DFT results

Task: estimate the HSE06 ΔSCF on r2SCAN+rVV10 geometries result for a C atom (bonded to H, 2 C and Hf; one of 5 alike) of intact adsorbed HfCp(NMe2)3 on bare (100)-oriented silicon surface with asymmetric dimers in a primitive (2×2) pattern (at a coverage of 0.85/nm²) (remark: its lab check passed, but had no case like this; partly dissociated, with a bond stretched by over 18%; less sure, as electrons probably drifted into a level that the hole pulls down).
Answer: C 1s core-level binding energy (CLBE, from the surface's pre-adsorption vacuum level, aligned to one measured peak) 290.42 eV

Task: estimate the ωB97X-D3(BJ) result for gaseous Zn(OH)2⁻ (doublet, anion of: dihydroxozinc).
Answer: net atomic charge of zinc in the Hirshfeld scheme -0.04 e, algebraically smallest sum of Hirshfeld atomic charges over one hydroxo ligand -0.49 e, most positive Hirshfeld (stockholder) charge on a coordinated OH group -0.47 e, Hirshfeld N<sub>α</sub> − N<sub>β</sub> for the Zn atom 0.82, minimum Hirshfeld N<sub>α</sub> − N<sub>β</sub> for one hydroxo ligand 0.07 and highest Hirshfeld spin population of any OH ligand 0.11

Q: What does LAK on r2SCAN geometries give for an O atom (neighbours Ga at 1.87 Å (which has 4 O), Zn at 1.98 Å (4 O), In at 2.14 Å (5 O), Ga at 2.20 Å (5 O); 2.88 Å from the defect) at an O vacancy holding one H (charge 0; as H on metal; the missing O was bonded to 3 In; nearest metals In at 2.1 Å, In at 2.1 Å, In at 2.2 Å, Zn at 2.9 Å and Ga at 3.5 Å) in InGaZnO<sub>4</sub> (amorphous, quench rate = 3 K/ps) (remark: not checked against measurements; a learned potential made the glass; it may ionize in a larger cell; this form is never the stable one in HSE06)?
A: The contact hyperfine parameter for O-17 is -40.2 MHz, the principal ¹⁷O HFCC (smallest in magnitude) is -34.4 MHz, the principal ¹⁷O hyperfine coupling constant of intermediate magnitude is -34.6 MHz and the largest-magnitude ¹⁷O A-tensor principal component is -51.7 MHz.

Task: estimate the HSE06 (relaxed in HSE06) result for oxygen vacancy (V_O) in amorphous indium gallium oxide with In:Ga = 1:5 (remark: a learned potential made the glass; not checked against measurements; the RPA puts such levels lower in energy).
Answer: spread (1σ) of the +2/0 defect transition level over sites 0.41 eV, std. dev. of ε(+2/0) across sites, each charge state taken after any hop to lower energy 0.28 eV and σ of the (+2/0) transition level over sites, same site for both charge states 0.45 eV

Q: What does r2SCAN + spin-orbit coupling + Boltzmann transport with a constant mean free path give for L12 YPt<sub>3</sub> in Pm-3m (r2SCAN lattice parameters and atomic positions) (remark: the same calculation in r2SCAN missed its lab check)?
A: The apparent carrier concentration from the magnitude of the mean Hall coefficient at 295 K is 2.07 ×10²² cm⁻³ and the μ<sub>Hall</sub>/ℓ (T = 295 K, MFP ℓ in nm) is 2.70 cm²/(V s).

Task: estimate the transition-state theory on r2SCAN+rVV10 result for the reaction Hf(NEtMe)4 → C12H31HfN4* + H* (by C-H scission; Hf(NEtMe)4 = tetrakis(ethylmethylamido)hafnium) at a full inhibitor layer of trimethoxy(propyl)silane (bound by Si(nPr)(OMe)3 → SiC5H13O2* + CH2O* + ½ H2; 2.0 per nm²) on clean W(110) (A = 1.48 nm², P = 10 Pa) (remark: not checked against measurements; a product has no bond to the surface, and might desorb; an unconfirmed saddle; assumes that the H is carried off; the inhibitors move aside, over an unknown barrier; with estimated vibrations).
Answer: common logarithm of the net per-site reaction rate in s⁻¹ at 150 °C, competition from other reactions ignored -13.1, common logarithm of the net per-site reaction rate in s⁻¹ at 250 °C, competition from other reactions ignored -12.0 and common logarithm of the net per-site reaction rate in s⁻¹ at 350 °C, competition from other reactions ignored -11.2

Task: estimate the PBE0-D3(BJ) result for the gas-phase reaction Nb(NMe2)5 → Nb(NMe2)4 + NMe2.
Answer: Nb-N bond length to the leaving ligand in the reactant 2.040 Å, total Wiberg-Mayer bond index to the leaving ligand 0.90, k<sub>rel</sub> (relaxed force constant) of the bond undergoing dissociation 243 N/m, Bader fragment charge of the leaving ligand before dissociation -0.50 e and vertical electronic dissociation energy (unrelaxed fragments) 320 kJ mol⁻¹

Task: estimate the HSE06 + Boltzmann transport with a constant mean free path result for BaNi2P4 in Immm (r2SCAN structure, axes a < b < c) (remark: not checked against measurements).
Answer: transverse orbital magnetoresistance Δρ/ρ at Bλ = 100 T nm (averaged over three axes) 1.1 %, transverse orbital magnetoresistance Δρ/ρ at Bλ = 1000 T nm (averaged over three axes) 44 %, ordinary (orbital) longitudinal magnetoresistance averaged over three axes at a field–mean-free-path product of 100 T nm 0.25 % and ordinary (orbital) longitudinal magnetoresistance averaged over three axes at a field–mean-free-path product of 1000 T nm 8.4 %